DFT results

r2SCAN run on Ba2RhN2 (space group #139) finished: formation energy from the elements = -0.53 eV atom⁻¹
r2SCAN run on LaNi2In3 (space group #191) finished: formation energy from the elements = -0.39 eV atom⁻¹